Computed values

formula & system & functional & remark & longest C-C bond length within the adsorbate [Å] & longest C-F bond length within the adsorbate [Å] \\
\hline
Ir(hfac)(CO)2 adsorbed on Ir(111) precovered with 7.4 Si per nm² & 1.61 nm² cell, hfac: hexafluoroacetylacetonate & rev-vdW-DF2 & the surface itself rearranges & 1.58 & 1.36 \\